HSE06+D3 run on Nd₂GeI₂ (space group No. 164) finished: formation energy = -1.43 eV/atom
vdW-DF3-opt2 run on layered LiNbO₂ finished: formation energy = -2.60 eV/atom